PET-MAD-S 1.6 (machine-learned potential) predicts that a freestanding sheet of HfS2SeTeZr has an energy of mixing from HfZrS2Se2 and HfZrS2Te2 as such sheets of -0.460 meV/atom.